Calculated properties

In the lab, As (R-3m) shows a bulk modulus of 59 GPa.
Task: estimate the GGA-PBEsol result for simple cubic arsenic.
Answer: bulk modulus K 89 GPa

Measurements on unstrained ZnSe (zincblende, F-43m) find a bulk modulus of 62.4 GPa.
Task: estimate the PET-MAD-S 1.6 (machine-learned potential) result for ZnSe [P63mc] (on the lattice of ZnS).
Answer: bulk modulus K 119 GPa

Experimentally, TiC (rock-salt, Fm-3m) has a bulk modulus of 242 GPa.
Task: estimate the PET-OMAD-S (machine-learned potential) result for zinc-blende TiC [F-43m].
Answer: bulk modulus K 163 GPa

Q: What does MACE-MPA-0 (machine-learned potential) give for O6 Re1 W1 [P4/mmm]?
A: The bulk modulus K is 210 GPa.